monoclinic Al6AsSb5 in C2, (100) slab, film thickness 12.9 Å
functional: DFT (PBEsol)
surface energy σ: 0.62 J/m²

tetragonal ScRh2Si2 in I4/mmm, (100) slab, film thickness 3.9 Å
functional: DFT (r2SCAN)
surface energy σ: 2.02 J/m²

MnSbSe2Br in Pnma, (001) surface, 12.7 Å film
functional: DFT (LDA)
remark: not the ground state; doubtful: it includes the strain energy of another functional's geometry
surface energy σ: 0.37 J/m²

Ru3RhAl4 in P4/mmm, (110) surface, 10.5 Å film
functional: rev-vdW-DF2
remark: doubtful: it includes the strain energy of another functional's geometry
surface energy σ: 2.49 J/m²

Ge2STe in P21/m, (010) surface, 4.0 Å film
functional: HISS
remark: doubtful: it includes the strain energy of another functional's geometry
surface energy σ: 0.15 J/m²

Ni2AgAl3 in P4/mmm, (110) surface, 4.1 Å film
functional: DFT (LDA)
remark: doubtful: it includes the strain energy of another functional's geometry
surface energy σ: 1.78 J/m²

U2Ir2In in P4/mbm, (100) surface, 3.8 Å film
functional: CHGNet 0.3.0 (machine-learned potential)
surface energy σ: 1.06 J/m²

cubic NbRh3 in Pm-3m, (311) slab, film thickness 5.8 Å
functional: DFT (r2SCAN)
surface energy σ: 2.90 J/m²

hexagonal Pt5Ni in P-62m, (10-10) slab, film thickness 8.1 Å
functional: DFT (r2SCAN)
remark: doubtful
surface energy σ: 1.98 J/m²

orthorhombic ordered Mg0.5Zn0.5Se in Pna2_1, (100) slab, film thickness 10.6 Å
functional: DFT (PBEsol)
surface energy σ: 0.41 J/m²

Cu3Si in Pm-3m, (111) surface, 4.2 Å film
functional: HSE03
remark: doubtful: it includes the strain energy of another functional's geometry
surface energy σ: 1.00 J/m²

tetragonal FeNi5 in P4/mmm, (110) slab, film thickness 6.9 Å
functional: r2SCAN+rVV10
surface energy σ: 2.85 J/m²

tetragonal Ag3CuAl2 in P4mm, (110) slab, film thickness 4.3 Å
functional: PET-OMAD-S (machine-learned potential)
surface energy σ: 1.14 J/m²

AuCu3Sn2Bi2 in P3m1, (11-20) surface, 10.7 Å film
functional: PET-OMat-S (machine-learned potential)
surface energy σ: 0.59 J/m²

rhombohedral Pt2Sn3 in R-3c, (10-11) slab, film thickness 8.3 Å
functional: PET-OMat-S (machine-learned potential)
surface energy σ: 0.78 J/m²

orthorhombic CuAsSe in Pnma, (100) slab, film thickness 11.6 Å
functional: optB88-vdW
remark: doubtful: it includes the strain energy of another functional's geometry
surface energy σ: 0.53 J/m²

hexagonal Sc2Zn3Al in P6_3/mmc, (10-10) slab, film thickness 9.1 Å
functional: MS-B86bl
remark: doubtful: it includes the strain energy of another functional's geometry
surface energy σ: 1.34 J/m²

Hg5SeTe4 in I-4, (100) surface, 5.1 Å film
functional: DFT (r2SCAN)
surface energy σ: 0.22 J/m²

hexagonal WCo in P6_3/mmc, (10-10) slab, film thickness 4.1 Å
functional: DFT (r2SCAN)
surface energy σ: 3.43 J/m²

Ti5O2 in C2/c, (001) surface, 13.4 Å film
functional: MACE-MPA-0 (machine-learned potential)
surface energy σ: 1.86 J/m²

monoclinic Pd5Se in C2/m, (100) slab, film thickness 15.4 Å
functional: hybrid DFT (HSE06)
remark: doubtful: it includes the strain energy of another functional's geometry
surface energy σ: 1.41 J/m²

orthorhombic W3CrB4 in Imm2, (100) slab, film thickness 7.7 Å
functional: SevenNet-0 (machine-learned potential)
surface energy σ: 2.80 J/m²

PtCu in I41/amd, (001) surface, 15.2 Å film
functional: PET-OMat-S (machine-learned potential)
surface energy σ: 1.76 J/m²

tetragonal NaBGeO4 in I-4, (100) slab, film thickness 12.1 Å
functional: mBEEF
remark: doubtful: it includes the strain energy of another functional's geometry
surface energy σ: 1.54 J/m²

monoclinic CaH2PbO2Br2 in Cm, (010) slab, film thickness 5.8 Å
functional: DFT (r2SCAN)
surface energy σ: 0.45 J/m²

tetragonal V4AgS8 in I-4m2, (001) slab, film thickness 9.6 Å
functional: DFT (PBEsol)
surface energy σ: 0.25 J/m²

tetragonal ordered W0.5Mo0.5 in P4/nmm, (100) slab, film thickness 8.9 Å
functional: HSE12s
remark: doubtful: it includes the strain energy of another functional's geometry
surface energy σ: 3.65 J/m²

tetragonal TiNb4C4 in I4/m, (001) slab, film thickness 6.7 Å
functional: vdW-DF3-opt1
surface energy σ: 2.05 J/m²

orthorhombic ScNiCu in Cmcm, (100) slab, film thickness 7.9 Å
functional: DFT (PBEsol)
surface energy σ: 1.82 J/m²

rhombohedral CaCoNi2Ga4 in R-3m, (11-20) slab, film thickness 4.0 Å
functional: HSE12s
remark: doubtful: it includes the strain energy of another functional's geometry
surface energy σ: 1.23 J/m²

tetragonal YFe2GeP in I4mm, (100) slab, film thickness 7.7 Å
functional: DFT (PBEsol)
surface energy σ: 2.28 J/m²

orthorhombic Ni2AgCu5 in Pmm2, (110) slab, film thickness 8.3 Å
functional: DFT (r2SCAN)
surface energy σ: 1.53 J/m²